Simulation summary

* Zn4V2O9 [P21]: r2SCAN shear modulus G 36 GPa, modulus of elasticity 98 GPa
* Ba3ZrTi2O9 [P-3m1]: r2SCAN shear modulus G 111 GPa, modulus of elasticity 274 GPa
* NiZrTe2 [Cmce, No. 64]: r2SCAN+rVV10 shear modulus G 18 GPa, modulus of elasticity 46 GPa
* TiNb6Mo3 [C2/m]: r2SCAN shear modulus G 41 GPa, modulus of elasticity 115 GPa
* Ag2PbHgSeS3 [Cm, No. 8]: r2SCAN+rVV10 shear modulus G 11 GPa, modulus of elasticity 30 GPa
* Cd2ZnS3 [Cc, No. 9]: r2SCAN+rVV10 shear modulus G 21 GPa, modulus of elasticity 57 GPa
* Cd2ZnSe3 [Cc]: r2SCAN shear modulus G 19 GPa, modulus of elasticity 51 GPa
* Ti3CuS [Cmcm]: r2SCAN shear modulus G 46 GPa, modulus of elasticity 123 GPa